Calculated properties

formula & symmetry & case & theory & remark & result \\
\hline
Sb5 Se8(001) surface & F-43m, no. 216 & d_slab = 17.5 Å & r²SCAN & doubtful: the cells may differ in a second way, such as a distortion that only some of them made, so their differences needn't come from the stated change & density of states within about 0.2 eV of the Fermi level 0.218 states/eV per atom \\
Cu1 Pt1(110) surface & Pmc21, no. 26 & d_slab = 11.4 Å & r²SCAN & - & density of states within about 0.2 eV of the Fermi level 0.723 states/eV per atom \\
Ge1 Si1 Zr4(101) surface & P4/mcc, no. 124 & d_slab = 8.3 Å & GGA-PBEsol & - & density of states within about 0.2 eV of the Fermi level 0.873 states/eV per atom \\
Ca2 Pd2 Sr1(100) surface & P4/mbm, no. 127 & d_slab = 15.8 Å & WC & - & density of states within about 0.2 eV of the Fermi level 0.336 states/eV per atom \\
Cr2 V1(001) surface & I4/mmm, no. 139 & d_slab = 12.9 Å & DFT-LDA & - & density of states within about 0.2 eV of the Fermi level 0.712 states/eV per atom; spin polarisation near the Fermi level 2.25 %; largest spin moment on one atom 1.889 μB \\
C3 Ta2 Zr1(010) surface & C2/c, no. 15 & d_slab = 4.8 Å & r2SCAN+rVV10+SOC & - & density of states within about 0.2 eV of the Fermi level 0.496 states/eV per atom \\
nickel selenide (NiSe) & R-3m, no. 166 & 2D form, 4-layer-thick film & r²SCAN & - & density of states within about 0.2 eV of the Fermi level 0.735 states/eV per atom \\
Co3Ni2Al5 & P4/mmm & (110) surface, 8.0 Å film & GGA-PBEsol & - & density of states within about 0.2 eV of the Fermi level 0.660 states/eV per atom \\
body-centered tetragonal gallium(101) surface & - & d_slab = 9.5 Å & r²SCAN & doubtful & density of states within about 0.2 eV of the Fermi level 0.267 states/eV per atom \\
Au1 In1 Sn2 & R3m, no. 160 & - & DFT-LDA & - & density of states within about 0.2 eV of the Fermi level 0.423 states/eV per atom; mean Fermi velocity 10.09 10⁵ m/s \\
Zr4PtSi & P4/mcc & (101) surface, 8.3 Å film & r2SCAN+SOC & - & density of states within about 0.2 eV of the Fermi level 0.936 states/eV per atom \\
tellurium (Te) & Pm-3m, no. 221 & - & GGA-PBEsol & - & density of states within about 0.2 eV of the Fermi level 0.574 states/eV per atom; mean Fermi velocity 15.51 10⁵ m/s \\
Ca2 Mg1 Rh3 & - & film with its surfaces parallel to the (10-10) planes, thickness t ≈ 10 Å (ordered-cell indices), La substitution at the outermost Ca sites & vdW-DF3-opt1 & - & density of states within about 0.2 eV of the Fermi level 0.749 states/eV per atom \\
Ag4Al5 & P-1 & - & mTASK & - & density of states within about 0.2 eV of the Fermi level 0.259 states/eV per atom \\
Rh3 Ru1(10-10) surface & P63/mmc, no. 194 & d_slab = 9.3 Å & SG4 & doubtful & density of states within about 0.2 eV of the Fermi level 1.715 states/eV per atom \\
Cr1 Pd3 Ti4(110) surface & P4/mmm, no. 123 & d_slab = 4.1 Å & PBEsol+SOC & - & density of states within about 0.2 eV of the Fermi level 1.487 states/eV per atom; largest spin moment on one atom 0.508 μB; largest orbital moment on one atom, in size 0.007 μB \\